formula	system	theory	remark	result
free-standing (101) slab of polar orthorhombic (Pca21) ZrO2 with 4 cation layers	P_s along c, 1×2 surface mesh, O²⁻ added to and removed from the positive and negative faces respectively, 1 each per 74 Å² cell	LDA on r²SCAN+rVV10 geometries	not checked against measurements; the bare film is only metastable; it may have no barrier to the lower form; only metastable	reaction energy ΔE_r for placing charges on the bare slab's two surfaces (per pair, exothermic if negative) 0.136 eV
free-standing (101) slab of polar orthorhombic (Pca21) Hf0.5Zr0.5O2 with 8 cation layers	polar axis c, Hf and Zr in alternate planes, with 1 × (O replaced by N on the positive face and H⁺ added on the negative face) per 37 Å² cell	LDA on r²SCAN+rVV10 geometries	not checked against measurements; the bare film is only metastable	reaction energy per pair of surface charges added to the bare film, consuming NH3 and releasing H2O (negative = favorable) 0.295 eV